Relaxed structures from a DFT study of a Ga vacancy near the interface of pseudomorphic Al0.25Ga0.75N on GaN(0001)

They can include metastable forms and reference structures, such as a clean host or a free molecule. Learned potentials proposed many of the starting structures, and made any amorphous part.

A periodic cell (Al20Ga139N160, charge +1), relaxed in r2SCAN:
319
Lattice="12.7344 0 0 0 11.0283 0 0 0 25.7721" pbc="T T T"
N 3.157 1.899 0.578
N 4.728 4.608 0.635
N 6.342 1.857 0.677
N 9.528 1.856 0.657
N 12.713 1.857 0.701
N 1.559 4.624 0.692
N 7.926 4.612 0.697
N 11.112 4.617 0.722
N 3.162 7.384 0.716
N 6.342 7.373 0.652
N 9.525 7.373 0.708
N 12.705 7.382 0.679
N 1.576 10.139 0.692
N 4.75 10.144 0.683
N 7.94 10.127 0.701
N 11.118 10.129 0.708
Ga 7.94 0.94 1.327
Ga 11.112 0.94 1.337
Ga 1.581 0.953 1.315
Ga 4.742 0.957 1.306
Ga 3.15 3.7 1.321
Ga 6.336 3.689 1.32
Ga 9.518 3.685 1.34
Ga 12.701 3.692 1.348
Ga 1.561 6.472 1.343
Ga 4.757 6.459 1.322
Ga 7.929 6.456 1.334
Ga 11.119 6.46 1.35
Ga 3.166 9.225 1.344
Ga 6.343 9.211 1.326
Ga 9.528 9.209 1.35
Ga 12.715 9.217 1.342
N 1.583 0.942 3.269
N 4.748 0.943 3.261
N 7.939 0.937 3.28
N 11.123 0.937 3.288
N 3.163 3.693 3.267
N 6.34 3.694 3.27
N 9.528 3.688 3.289
N 12.716 3.692 3.292
N 4.759 6.444 3.272
N 7.937 6.45 3.285
N 1.571 6.451 3.288
N 11.125 6.451 3.297
N 3.167 9.209 3.289
N 6.346 9.205 3.279
N 9.533 9.206 3.297
N 12.72 9.209 3.291
Ga 3.167 1.857 3.928
Ga 6.345 1.854 3.917
Ga 9.531 1.852 3.933
Ga 12.72 1.852 3.926
Ga 1.573 4.612 3.929
Ga 4.755 4.61 3.925
Ga 7.936 4.61 3.924
Ga 11.121 4.61 3.932
Ga 3.169 7.368 3.925
Ga 6.348 7.368 3.926
Ga 9.53 7.367 3.934
Ga 12.716 7.371 3.937
Ga 1.577 10.131 3.927
Ga 4.759 10.131 3.921
Ga 7.939 10.125 3.926
Ga 11.126 10.126 3.933
N 3.172 1.85 5.877
N 6.353 1.848 5.871
N 9.539 1.847 5.884
N 12.725 1.847 5.879
N 1.581 4.604 5.879
N 4.762 4.604 5.875
N 7.944 4.603 5.877
N 11.131 4.604 5.883
N 3.173 7.362 5.877
N 6.353 7.362 5.878
N 9.538 7.361 5.885
N 12.724 7.363 5.886
N 1.581 10.122 5.879
N 4.764 10.123 5.875
N 7.946 10.119 5.879
N 11.132 10.119 5.884
Ga 1.581 0.929 6.524
Ga 4.765 0.929 6.52
Ga 7.945 0.928 6.52
Ga 11.132 0.928 6.524
Ga 3.172 3.686 6.523
Ga 6.354 3.684 6.521
Ga 9.538 3.685 6.522
Ga 12.723 3.684 6.523
Ga 1.582 6.442 6.523
Ga 4.764 6.442 6.521
Ga 7.946 6.441 6.522
Ga 11.131 6.441 6.525
Ga 3.174 9.201 6.52
Ga 6.355 9.2 6.519
Ga 9.539 9.199 6.524
Ga 12.725 9.201 6.525
N 1.587 0.922 8.477
N 4.77 0.922 8.474
N 7.953 0.922 8.474
N 11.139 0.922 8.477
N 3.179 3.678 8.476
N 6.361 3.678 8.476
N 9.546 3.679 8.476
N 12.73 3.678 8.479
N 1.588 6.435 8.476
N 4.77 6.435 8.474
N 7.954 6.435 8.475
N 11.138 6.435 8.478
N 3.179 9.192 8.476
N 6.361 9.193 8.473
N 9.546 9.193 8.48
N 12.731 9.193 8.478
Ga 3.179 1.84 9.115
Ga 6.363 1.839 9.116
Ga 9.547 1.84 9.113
Ga 12.731 1.839 9.119
Ga 1.589 4.597 9.118
Ga 4.77 4.597 9.116
Ga 7.956 4.597 9.116
Ga 11.138 4.597 9.118
Ga 3.179 7.352 9.116
Ga 6.362 7.354 9.112
Ga 9.547 7.352 9.116
Ga 12.731 7.354 9.116
Ga 1.587 10.112 9.118
Ga 4.772 10.112 9.115
Ga 7.953 10.112 9.114
Ga 11.14 10.112 9.117
N 0.003 1.832 11.076
N 3.185 1.833 11.07
N 6.369 1.831 11.072
N 9.555 1.834 11.068
N 1.597 4.591 11.075
N 4.775 4.591 11.073
N 7.964 4.591 11.073
N 11.145 4.591 11.076
N 0.003 7.346 11.07
N 3.185 7.344 11.073
N 6.369 7.346 11.066
N 9.555 7.344 11.073
N 1.591 10.106 11.076
N 4.779 10.105 11.072
N 7.959 10.106 11.071
N 11.149 10.106 11.075
Ga 1.596 0.915 11.715
Ga 4.776 0.914 11.711
Ga 7.964 0.915 11.709
Ga 11.145 0.915 11.714
Ga 0.004 3.671 11.706
Ga 3.186 3.669 11.714
Ga 6.37 3.671 11.701
Ga 9.555 3.669 11.713
Ga 1.593 6.427 11.715
Ga 4.779 6.428 11.713
Ga 7.961 6.428 11.71
Ga 11.148 6.428 11.716
Ga 0.003 9.181 11.715
Ga 3.186 9.183 11.701
Ga 6.37 9.183 11.708
Ga 9.554 9.185 11.699
N 9.561 9.179 13.649
N 1.631 0.925 13.681
N 4.752 0.925 13.675
N 8.001 0.927 13.672
N 11.124 0.926 13.678
N 3.192 3.627 13.678
N 9.564 3.63 13.677
N 0.013 3.665 13.659
N 6.376 3.666 13.651
N 1.57 6.433 13.68
N 4.813 6.438 13.676
N 7.938 6.44 13.671
N 11.185 6.438 13.681
N 0.009 9.138 13.68
N 6.376 9.142 13.67
N 3.19 9.175 13.652
Ga 0.01 1.829 14.297
Al 3.193 1.826 14.278
Ga 6.378 1.827 14.283
Al 9.562 1.827 14.276
Ga 1.605 4.58 14.3
Ga 4.784 4.582 14.292
Ga 7.971 4.584 14.286
Ga 11.157 4.582 14.299
Al 0.013 7.335 14.285
Ga 3.19 7.336 14.293
Al 6.377 7.339 14.272
Ga 9.561 7.34 14.287
Ga 1.6 10.095 14.288
Ga 4.784 10.094 14.282
Ga 7.969 10.098 14.283
Ga 11.152 10.096 14.288
N 3.198 1.819 16.182
N 9.568 1.823 16.174
N 6.381 1.856 16.244
N 7.947 4.561 16.245
N 0.025 7.324 16.189
N 6.381 7.333 16.167
N 9.568 7.37 16.248
N 4.756 10.069 16.243
N 8.005 10.076 16.242
N 0.018 1.863 16.266
N 1.589 4.551 16.271
N 4.817 4.556 16.256
N 11.202 4.557 16.265
N 3.189 7.363 16.256
N 1.634 10.073 16.251
N 11.129 10.074 16.25
Ga 1.612 0.9 16.843
Ga 4.79 0.897 16.832
Ga 7.981 0.907 16.843
Ga 11.151 0.905 16.85
Al 6.385 3.66 16.843
Ga 7.967 6.42 16.847
Ga 0.013 9.159 16.85
Al 3.196 9.166 16.84
Ga 6.384 9.164 16.838
Al 9.564 9.173 16.841
Ga 3.21 3.642 16.869
Al 0.029 3.663 16.874
Ga 9.569 3.654 16.851
Ga 1.605 6.402 16.875
Ga 4.797 6.419 16.851
Ga 11.162 6.419 16.856
N 6.391 3.657 18.728
N 3.195 9.16 18.733
N 9.566 9.173 18.735
N 1.642 0.906 18.821
N 4.766 0.901 18.804
N 8.011 0.925 18.803
N 11.133 0.921 18.814
N 9.583 3.623 18.812
N 0.059 3.667 18.794
N 4.823 6.437 18.8
N 7.943 6.434 18.806
N 11.194 6.432 18.818
N 0.016 9.113 18.812
N 6.387 9.134 18.794
N 3.228 3.572 18.869
N 1.587 6.383 18.869
Ga 0.018 1.822 19.418
Al 3.213 1.767 19.382
Ga 6.387 1.834 19.397
Al 9.569 1.823 19.407
Ga 7.972 4.574 19.408
Ga 11.175 4.577 19.417
Al 0.02 7.315 19.424
Ga 3.209 7.333 19.414
Al 6.384 7.336 19.405
Ga 9.564 7.343 19.409
Ga 1.61 10.063 19.406
Ga 4.79 10.065 19.398
Ga 7.979 10.093 19.401
Ga 11.152 10.082 19.403
Ga 1.675 4.525 19.475
Ga 4.819 4.578 19.458
N 9.567 1.829 21.299
N 4.92 4.656 21.342
N 0.024 7.316 21.317
N 6.389 7.38 21.292
N 0.066 1.863 21.376
N 6.321 1.866 21.351
N 7.958 4.561 21.367
N 11.23 4.566 21.379
N 3.19 7.384 21.374
N 9.565 7.382 21.37
N 1.63 10.06 21.359
N 4.745 10.072 21.351
N 8.003 10.097 21.358
N 11.121 10.077 21.363
N 1.752 4.486 21.65
Ga 1.734 0.92 21.9
Ga 4.648 0.94 21.881
Al 6.35 3.679 21.941
Ga 4.802 6.434 21.942
Ga 7.948 0.924 21.956
Ga 11.157 0.905 21.968
Al 12.715 3.622 22.04
Ga 9.565 3.661 21.967
Ga 7.951 6.431 21.957
Ga 11.152 6.431 21.986
Ga 1.617 6.5 22.048
Ga 0.003 9.181 21.973
Al 3.194 9.184 21.962
Ga 6.378 9.198 21.96
Al 9.551 9.188 21.967
N 2.799 3.736 22.231
N 2.923 3.755 23.594
N 6.333 3.684 23.842
N 1.611 0.963 23.876
N 4.7 0.984 23.861
N 7.971 0.957 23.912
N 11.09 0.954 23.919
N 9.52 3.648 23.924
N 12.668 3.688 23.901
N 4.782 6.492 23.912
N 7.9 6.468 23.918
N 11.157 6.47 23.939
N 3.17 9.215 23.853
N 6.348 9.18 23.918
N 9.533 9.205 23.859
N 12.712 9.182 23.925
N 1.521 6.534 23.97
Al 3.149 1.842 24.455
Ga 12.712 1.843 24.53
Ga 6.342 1.851 24.497
Al 9.528 1.851 24.533
Ga 7.934 4.612 24.521
Ga 1.453 4.696 24.543
Ga 4.824 4.67 24.471
Al 6.356 7.386 24.529
Ga 9.524 7.375 24.531
Ga 1.581 10.129 24.513
Ga 4.753 10.141 24.503
Ga 7.948 10.127 24.525
Ga 11.114 10.127 24.532
Ga 11.086 4.616 24.553
Ga 3.172 7.402 24.552
Al 12.687 7.405 24.564

A periodic cell (Al20Ga139N160, charge +4, net moment 1 μB), relaxed in HSE06:
319
Lattice="12.7344 0 0 0 11.0283 0 0 0 25.7721" pbc="T T T"
N 3.163 1.886 0.559
N 6.349 1.857 0.709
N 9.533 1.853 0.665
N 12.713 1.854 0.718
N 1.575 4.611 0.671
N 4.764 4.617 0.695
N 7.938 4.61 0.706
N 11.123 4.612 0.719
N 3.171 7.377 0.723
N 6.35 7.374 0.659
N 9.533 7.37 0.709
N 12.716 7.371 0.675
N 1.58 10.126 0.715
N 4.755 10.136 0.705
N 7.946 10.126 0.705
N 11.126 10.123 0.71
Ga 1.581 0.945 1.34
Ga 4.746 0.951 1.338
Ga 3.156 3.688 1.33
Ga 7.955 0.931 1.363
Ga 11.112 0.929 1.366
Ga 6.373 3.68 1.389
Ga 9.535 3.681 1.367
Ga 12.708 3.692 1.372
Ga 1.567 6.462 1.361
Ga 4.766 6.485 1.381
Ga 7.942 6.457 1.36
Ga 11.126 6.456 1.366
Ga 3.168 9.215 1.384
Ga 6.358 9.211 1.361
Ga 9.536 9.204 1.37
Ga 12.712 9.202 1.37
N 1.59 0.94 3.275
N 4.753 0.941 3.273
N 7.946 0.934 3.296
N 11.129 0.933 3.3
N 3.174 3.689 3.262
N 6.354 3.691 3.305
N 9.537 3.687 3.301
N 12.726 3.692 3.298
N 1.58 6.445 3.292
N 4.766 6.448 3.301
N 7.944 6.448 3.296
N 11.133 6.449 3.301
N 3.173 9.206 3.308
N 6.353 9.205 3.295
N 9.539 9.204 3.304
N 12.725 9.204 3.302
Ga 6.353 1.847 3.95
Ga 3.172 1.856 3.949
Ga 12.725 1.85 3.945
Ga 1.583 4.608 3.948
Ga 4.765 10.129 3.949
Ga 9.539 1.851 3.958
Ga 4.76 4.608 3.951
Ga 7.951 4.612 3.957
Ga 11.131 4.61 3.952
Ga 3.17 7.366 3.957
Ga 6.36 7.369 3.959
Ga 9.54 7.366 3.953
Ga 12.723 7.366 3.956
Ga 1.58 10.129 3.95
Ga 7.948 10.123 3.953
Ga 11.131 10.122 3.955
N 6.357 1.847 5.89
N 9.544 1.847 5.897
N 12.731 1.847 5.888
N 3.177 1.851 5.888
N 1.589 4.603 5.888
N 4.766 4.603 5.89
N 7.951 4.604 5.896
N 11.138 4.603 5.893
N 3.177 7.363 5.896
N 6.359 7.363 5.897
N 9.544 7.361 5.894
N 12.73 7.362 5.896
N 1.586 10.123 5.892
N 4.768 10.123 5.891
N 7.951 10.119 5.894
N 11.137 10.118 5.896
Ga 1.586 0.93 6.54
Ga 4.767 0.93 6.54
Ga 7.951 0.928 6.538
Ga 11.139 0.928 6.537
Ga 3.177 3.685 6.542
Ga 6.359 3.684 6.539
Ga 9.545 3.685 6.538
Ga 12.73 3.684 6.538
Ga 1.586 6.44 6.539
Ga 4.768 6.441 6.539
Ga 7.953 6.443 6.539
Ga 11.137 6.442 6.537
Ga 3.177 9.203 6.539
Ga 6.359 9.202 6.538
Ga 9.545 9.199 6.538
Ga 12.73 9.201 6.538
N 1.592 0.925 8.491
N 4.771 0.925 8.491
N 7.955 0.925 8.488
N 11.144 0.925 8.488
N 0.001 3.68 8.491
N 3.182 3.679 8.492
N 6.363 3.68 8.492
N 9.55 3.682 8.486
N 1.591 6.435 8.489
N 4.772 6.435 8.488
N 7.957 6.438 8.487
N 11.141 6.438 8.485
N 0.001 9.196 8.488
N 3.181 9.197 8.492
N 6.362 9.197 8.488
N 9.549 9.195 8.488
Ga 0.001 1.84 9.126
Ga 3.181 1.842 9.128
Ga 6.364 1.84 9.125
Ga 9.55 1.843 9.116
Ga 1.593 4.599 9.127
Ga 4.771 4.599 9.127
Ga 7.96 4.6 9.119
Ga 11.141 4.601 9.119
Ga 3.182 7.355 9.119
Ga 6.366 7.356 9.117
Ga 9.551 7.355 9.12
Ga 12.733 7.356 9.118
Ga 1.589 10.117 9.127
Ga 4.774 10.116 9.126
Ga 7.957 10.114 9.119
Ga 11.143 10.114 9.12
N 0.007 1.833 11.09
N 3.186 1.838 11.091
N 6.366 1.833 11.089
N 9.555 1.839 11.072
N 1.601 4.594 11.091
N 4.772 4.595 11.091
N 7.966 4.596 11.077
N 11.145 4.597 11.078
N 3.185 7.35 11.079
N 9.556 7.349 11.078
N 0.003 7.351 11.074
N 6.37 7.352 11.073
N 1.592 10.115 11.092
N 4.779 10.115 11.09
N 7.961 10.109 11.077
N 11.148 10.11 11.079
Ga 1.599 0.922 11.724
Ga 4.773 0.921 11.721
Ga 7.968 0.918 11.699
Ga 11.143 0.917 11.703
Ga 0.001 3.677 11.694
Ga 3.187 3.669 11.723
Ga 6.374 3.678 11.69
Ga 9.556 3.674 11.703
Ga 1.592 6.436 11.704
Ga 4.78 6.438 11.703
Ga 7.962 6.434 11.701
Ga 11.148 6.433 11.707
Ga 0 9.185 11.705
Ga 3.186 9.187 11.693
Ga 6.374 9.187 11.7
Ga 9.555 9.188 11.692
N 6.381 3.675 13.648
N 9.559 9.185 13.65
N 1.634 0.935 13.72
N 4.745 0.934 13.715
N 8.001 0.929 13.669
N 11.12 0.928 13.675
N 3.191 3.629 13.719
N 9.563 3.637 13.674
N 0.004 3.673 13.653
N 1.568 6.447 13.676
N 7.939 6.447 13.67
N 11.181 6.444 13.679
N 4.812 6.452 13.675
N 0.003 9.145 13.678
N 3.188 9.179 13.654
N 6.379 9.151 13.67
Al 3.191 1.832 14.307
Ga 6.391 1.839 14.252
Al 9.56 1.834 14.255
Ga 12.726 1.842 14.265
Ga 1.585 4.598 14.264
Ga 4.799 4.6 14.256
Ga 7.975 4.594 14.265
Ga 11.15 4.592 14.277
Al 0.006 7.343 14.267
Ga 3.187 7.343 14.274
Al 6.382 7.348 14.253
Ga 9.56 7.349 14.27
Ga 1.595 10.086 14.263
Ga 4.784 10.085 14.258
Ga 7.972 10.102 14.266
Ga 11.147 10.101 14.271
N 9.564 1.833 16.163
N 6.402 1.87 16.227
N 12.723 1.875 16.247
N 1.558 4.58 16.244
N 4.838 4.588 16.234
N 7.951 4.573 16.236
N 0.013 7.333 16.182
N 6.388 7.344 16.161
N 9.565 7.378 16.242
N 1.623 10.058 16.242
N 4.759 10.055 16.235
N 8.003 10.084 16.239
N 11.124 10.081 16.246
N 3.195 1.829 16.335
N 11.19 4.568 16.255
N 3.185 7.37 16.255
Ga 1.522 0.864 16.767
Ga 4.869 0.862 16.756
Ga 7.996 0.91 16.816
Ga 11.128 0.907 16.822
Al 0.009 3.674 16.839
Al 6.399 3.673 16.804
Ga 9.566 3.662 16.821
Ga 3.201 3.758 16.759
Ga 1.589 6.428 16.849
Ga 7.972 6.428 16.821
Ga 11.154 6.427 16.831
Ga 4.804 6.452 16.815
Al 3.191 9.169 16.823
Ga 6.396 9.162 16.819
Al 9.562 9.177 16.822
Ga 12.728 9.155 16.831
Al 3.202 1.82 18.7
N 6.395 3.663 18.709
N 3.19 9.174 18.736
N 9.561 9.178 18.728
N 1.612 0.913 18.793
N 4.785 0.909 18.779
N 8.006 0.929 18.792
N 11.12 0.92 18.799
N 3.221 3.648 18.788
N 9.574 3.63 18.796
N 0.039 3.667 18.77
N 7.941 6.442 18.796
N 11.188 6.44 18.805
N 4.821 6.455 18.788
N 0.014 9.123 18.811
N 6.381 9.146 18.795
N 1.582 6.393 18.859
Ga 6.395 1.844 19.348
Ga 4.821 4.592 19.327
Al 9.562 1.832 19.373
Ga 12.726 1.83 19.37
Ga 1.639 4.53 19.419
Ga 7.98 4.588 19.373
Ga 11.159 4.589 19.382
Al 0.012 7.319 19.4
Ga 3.199 7.341 19.39
Al 6.388 7.345 19.375
Ga 9.563 7.35 19.386
Ga 1.603 10.08 19.367
Ga 4.783 10.081 19.357
Ga 7.981 10.098 19.374
Ga 11.143 10.084 19.38
N 9.552 1.846 21.275
N 6.38 1.883 21.334
N 7.954 4.576 21.349
N 5.043 4.715 21.264
N 0.026 7.297 21.303
N 6.384 7.359 21.28
N 1.623 10.081 21.347
N 4.738 10.089 21.34
N 7.998 10.096 21.35
N 12.702 1.866 21.351
N 11.191 4.576 21.353
N 3.184 7.392 21.372
N 9.56 7.383 21.357
N 11.115 10.071 21.354
N 1.679 4.445 21.565
Ga 5.077 0.759 22.048
Ga 8.018 0.913 21.959
Ga 11.071 0.89 21.966
Al 12.641 3.629 22.017
Al 6.435 3.665 21.967
Ga 9.561 3.67 21.958
Ga 7.968 6.435 21.958
Ga 11.141 6.429 21.977
Ga 1.613 6.473 22.034
Ga 4.792 6.5 21.964
Ga 12.698 9.122 21.967
Al 3.181 9.195 21.979
Ga 6.412 9.158 21.956
Al 9.55 9.176 21.963
Ga 1.275 0.745 22.067
N 2.528 3.529 22.186
N 2.71 3.565 23.435
N 6.356 3.682 23.849
N 1.57 0.916 23.91
N 11.079 0.943 23.914
N 4.719 0.971 23.879
N 7.968 0.96 23.909
N 9.529 3.64 23.911
N 12.65 3.675 23.879
N 4.803 6.505 23.914
N 7.907 6.468 23.916
N 11.158 6.463 23.927
N 3.17 9.205 23.861
N 6.353 9.192 23.905
N 9.532 9.204 23.853
N 12.71 9.163 23.914
N 1.533 6.513 23.953
Al 3.131 1.784 24.458
Ga 7.994 4.622 24.547
Ga 1.418 4.693 24.542
Ga 9.537 7.38 24.544
Ga 7.962 10.128 24.544
Ga 11.111 10.114 24.548
Al 9.529 1.849 24.554
Ga 6.375 1.865 24.57
Ga 12.663 1.857 24.58
Ga 11.085 4.619 24.564
Ga 5.066 4.793 24.633
Ga 3.167 7.387 24.576
Al 6.391 7.417 24.551
Al 12.687 7.386 24.57
Ga 1.569 10.068 24.572
Ga 4.751 10.094 24.561

A periodic cell (Al20Ga139N160, charge +4, net moment 1 μB), relaxed in HSE06:
319
Lattice="12.7344 0 0 0 11.0283 0 0 0 25.7721" pbc="T T T"
N 3.163 1.886 0.56
N 6.349 1.857 0.709
N 9.533 1.853 0.665
N 12.713 1.854 0.718
N 1.575 4.611 0.671
N 4.764 4.617 0.695
N 7.938 4.61 0.706
N 11.122 4.612 0.719
N 3.171 7.377 0.723
N 6.35 7.374 0.659
N 9.533 7.37 0.709
N 12.716 7.371 0.675
N 1.58 10.126 0.716
N 4.754 10.136 0.705
N 7.946 10.126 0.705
N 11.126 10.123 0.71
Ga 1.58 0.945 1.34
Ga 4.745 0.951 1.338
Ga 3.156 3.688 1.33
Ga 7.955 0.931 1.363
Ga 11.112 0.929 1.367
Ga 6.373 3.68 1.39
Ga 9.535 3.681 1.368
Ga 12.708 3.692 1.372
Ga 1.567 6.462 1.361
Ga 4.766 6.485 1.381
Ga 7.942 6.457 1.361
Ga 11.126 6.456 1.366
Ga 3.168 9.215 1.384
Ga 6.358 9.211 1.361
Ga 9.536 9.204 1.371
Ga 12.712 9.203 1.37
N 1.59 0.94 3.276
N 4.753 0.941 3.274
N 7.946 0.934 3.297
N 11.129 0.934 3.3
N 3.173 3.689 3.263
N 6.354 3.691 3.306
N 9.537 3.687 3.301
N 12.726 3.692 3.298
N 1.58 6.445 3.293
N 4.766 6.448 3.302
N 7.943 6.448 3.296
N 11.132 6.449 3.301
N 3.173 9.206 3.308
N 6.353 9.205 3.295
N 9.538 9.205 3.304
N 12.725 9.204 3.302
Ga 6.353 1.847 3.95
Ga 3.171 1.856 3.949
Ga 12.725 1.851 3.946
Ga 1.583 4.609 3.948
Ga 4.764 10.129 3.949
Ga 9.539 1.851 3.958
Ga 4.76 4.608 3.951
Ga 7.951 4.612 3.957
Ga 11.131 4.61 3.952
Ga 3.169 7.367 3.957
Ga 6.36 7.369 3.959
Ga 9.54 7.366 3.953
Ga 12.723 7.366 3.956
Ga 1.58 10.129 3.95
Ga 7.948 10.123 3.953
Ga 11.131 10.122 3.955
N 6.357 1.847 5.891
N 9.543 1.847 5.898
N 12.73 1.847 5.888
N 3.177 1.851 5.889
N 1.589 4.603 5.889
N 4.765 4.603 5.89
N 7.95 4.605 5.896
N 11.138 4.603 5.894
N 3.176 7.363 5.896
N 6.359 7.363 5.897
N 9.543 7.361 5.894
N 12.73 7.362 5.896
N 1.586 10.123 5.892
N 4.768 10.124 5.891
N 7.951 10.119 5.894
N 11.137 10.119 5.896
Ga 1.586 0.93 6.54
Ga 4.767 0.93 6.54
Ga 7.951 0.928 6.538
Ga 11.138 0.928 6.538
Ga 3.177 3.685 6.542
Ga 6.359 3.684 6.539
Ga 9.545 3.686 6.538
Ga 12.73 3.684 6.538
Ga 1.586 6.441 6.539
Ga 4.768 6.441 6.539
Ga 7.953 6.443 6.539
Ga 11.136 6.442 6.537
Ga 3.177 9.203 6.539
Ga 6.359 9.202 6.539
Ga 9.544 9.199 6.538
Ga 12.73 9.201 6.538
N 1.592 0.925 8.491
N 4.771 0.925 8.491
N 7.954 0.925 8.488
N 11.143 0.925 8.488
N 0.001 3.68 8.492
N 3.181 3.679 8.492
N 6.362 3.68 8.492
N 9.549 3.682 8.486
N 1.59 6.435 8.489
N 4.772 6.435 8.488
N 7.957 6.438 8.487
N 11.141 6.438 8.485
N 0.001 9.196 8.489
N 3.181 9.197 8.492
N 6.362 9.197 8.488
N 9.549 9.195 8.489
Ga 0 1.841 9.127
Ga 3.181 1.843 9.128
Ga 6.364 1.84 9.126
Ga 9.55 1.843 9.116
Ga 1.593 4.599 9.127
Ga 4.771 4.599 9.127
Ga 7.959 4.6 9.119
Ga 11.141 4.601 9.12
Ga 3.181 7.355 9.12
Ga 6.365 7.356 9.117
Ga 9.55 7.355 9.12
Ga 12.733 7.356 9.118
Ga 1.589 10.117 9.127
Ga 4.774 10.117 9.126
Ga 7.957 10.114 9.119
Ga 11.143 10.114 9.12
N 0.007 1.833 11.091
N 3.185 1.838 11.092
N 6.366 1.833 11.089
N 9.555 1.839 11.072
N 1.601 4.594 11.091
N 4.771 4.595 11.091
N 7.966 4.596 11.078
N 11.144 4.597 11.079
N 9.556 7.349 11.079
N 0.003 7.351 11.074
N 3.185 7.35 11.079
N 6.37 7.352 11.073
N 1.591 10.115 11.092
N 4.779 10.115 11.09
N 7.961 10.11 11.077
N 11.148 10.11 11.079
Ga 1.599 0.922 11.724
Ga 4.772 0.922 11.721
Ga 7.968 0.918 11.699
Ga 11.142 0.917 11.703
Ga 0 3.677 11.694
Ga 3.186 3.67 11.723
Ga 6.374 3.678 11.69
Ga 9.556 3.674 11.703
Ga 1.592 6.436 11.704
Ga 4.78 6.438 11.703
Ga 7.962 6.434 11.701
Ga 11.148 6.433 11.707
Ga 0 9.185 11.705
Ga 3.185 9.187 11.693
Ga 6.374 9.187 11.7
Ga 9.555 9.188 11.692
N 6.38 3.675 13.649
N 9.559 9.185 13.65
N 1.634 0.935 13.72
N 4.745 0.934 13.715
N 8.001 0.93 13.669
N 11.119 0.928 13.675
N 3.191 3.629 13.719
N 9.562 3.637 13.674
N 0.004 3.673 13.653
N 1.567 6.447 13.677
N 7.939 6.447 13.671
N 11.181 6.445 13.68
N 4.811 6.452 13.676
N 0.003 9.145 13.678
N 3.188 9.179 13.654
N 6.378 9.151 13.67
Al 3.191 1.832 14.307
Ga 6.391 1.839 14.252
Al 9.56 1.834 14.255
Ga 12.726 1.842 14.265
Ga 1.584 4.598 14.264
Ga 4.799 4.6 14.256
Ga 7.975 4.594 14.265
Ga 11.15 4.592 14.277
Al 0.006 7.343 14.267
Ga 3.187 7.343 14.274
Al 6.381 7.348 14.253
Ga 9.56 7.349 14.271
Ga 1.595 10.086 14.263
Ga 4.784 10.085 14.258
Ga 7.972 10.103 14.266
Ga 11.147 10.101 14.271
N 9.564 1.833 16.163
N 6.402 1.87 16.227
N 12.722 1.875 16.247
N 1.558 4.58 16.245
N 4.838 4.588 16.235
N 7.951 4.573 16.236
N 0.013 7.333 16.182
N 6.388 7.344 16.161
N 9.565 7.378 16.242
N 1.623 10.058 16.242
N 4.759 10.055 16.236
N 8.003 10.085 16.24
N 11.124 10.081 16.246
N 3.194 1.829 16.335
N 11.19 4.568 16.255
N 3.185 7.37 16.255
Ga 1.521 0.864 16.767
Ga 4.868 0.862 16.756
Ga 7.996 0.91 16.816
Ga 11.128 0.908 16.822
Al 0.008 3.674 16.84
Al 6.399 3.673 16.804
Ga 9.566 3.662 16.821
Ga 3.201 3.758 16.759
Ga 1.588 6.428 16.85
Ga 7.972 6.428 16.821
Ga 11.154 6.427 16.831
Ga 4.804 6.452 16.815
Al 3.191 9.169 16.823
Ga 6.396 9.162 16.819
Al 9.561 9.177 16.822
Ga 12.728 9.155 16.831
Al 3.202 1.82 18.7
N 6.395 3.664 18.709
N 3.19 9.175 18.736
N 9.56 9.178 18.728
N 1.612 0.914 18.794
N 4.785 0.909 18.779
N 8.006 0.929 18.792
N 11.12 0.921 18.799
N 3.22 3.649 18.788
N 9.573 3.63 18.796
N 0.039 3.667 18.77
N 7.94 6.443 18.796
N 11.188 6.44 18.805
N 4.821 6.455 18.789
N 0.013 9.124 18.811
N 6.38 9.146 18.795
N 1.581 6.394 18.86
Ga 6.395 1.844 19.349
Ga 4.821 4.592 19.327
Al 9.562 1.832 19.373
Ga 12.726 1.83 19.37
Ga 1.639 4.53 19.419
Ga 7.98 4.589 19.373
Ga 11.159 4.59 19.382
Al 0.012 7.319 19.4
Ga 3.198 7.341 19.39
Al 6.387 7.346 19.375
Ga 9.562 7.35 19.386
Ga 1.603 10.08 19.367
Ga 4.782 10.081 19.357
Ga 7.981 10.098 19.374
Ga 11.142 10.085 19.38
N 9.552 1.846 21.276
N 6.38 1.884 21.334
N 7.954 4.577 21.349
N 5.043 4.715 21.264
N 0.026 7.297 21.303
N 6.384 7.36 21.28
N 1.622 10.081 21.347
N 4.738 10.089 21.34
N 12.702 1.867 21.351
N 11.191 4.576 21.353
N 3.184 7.393 21.372
N 9.56 7.383 21.358
N 7.998 10.096 21.35
N 11.115 10.072 21.354
N 1.679 4.445 21.565
Ga 5.076 0.759 22.049
Ga 8.017 0.913 21.96
Ga 11.071 0.89 21.967
Al 12.641 3.629 22.018
Al 6.434 3.665 21.967
Ga 9.561 3.67 21.958
Ga 7.968 6.435 21.958
Ga 11.14 6.429 21.977
Ga 1.613 6.473 22.034
Ga 4.792 6.5 21.965
Ga 12.698 9.122 21.968
Al 3.18 9.195 21.979
Ga 6.411 9.158 21.956
Al 9.55 9.176 21.963
Ga 1.274 0.746 22.067
N 2.528 3.529 22.186
N 2.709 3.565 23.435
N 6.356 3.682 23.849
N 1.569 0.916 23.91
N 11.079 0.943 23.914
N 4.719 0.971 23.879
N 7.967 0.96 23.909
N 9.529 3.64 23.911
N 12.649 3.676 23.879
N 4.802 6.505 23.914
N 7.907 6.468 23.916
N 11.157 6.463 23.927
N 3.17 9.206 23.861
N 6.352 9.192 23.906
N 9.532 9.204 23.853
N 12.71 9.164 23.915
N 1.533 6.513 23.953
Al 3.131 1.784 24.459
Ga 7.994 4.622 24.547
Ga 1.417 4.693 24.543
Ga 9.537 7.38 24.544
Ga 7.962 10.128 24.544
Ga 11.11 10.114 24.548
Al 9.529 1.849 24.555
Ga 6.375 1.865 24.57
Ga 12.663 1.857 24.581
Ga 11.084 4.619 24.564
Ga 5.066 4.793 24.633
Ga 3.167 7.387 24.577
Al 6.391 7.417 24.551
Al 12.687 7.386 24.57
Ga 1.569 10.068 24.572
Ga 4.75 10.094 24.561
